DFT results

compound & space group & case & method & computed largest energy gap near the Fermi level [eV] & computed electronic gap between occupied and empty levels [eV] \\
\hline
SnGeSi10 & Pmm2 & As substituting for Si (site 7 of 10), 1 in 20 & HSE06 & 0.353 & 0.000 \\
Bi3PS3 & P2_1/m & Bi_P^{0} defect, cell size N_atoms = 28 & HSE06 & 0.832 & 0.832 \\
NaBGeO4 & I-4 & Pb_Na defect, 1 in every 8 substituted & HSE06 & 5.253 & 0.000 \\
cubic calcium metasilicate perovskite & - & Sr_Ca defect, Sr doping level: 25% & HSE06 & 5.627 & 5.627 \\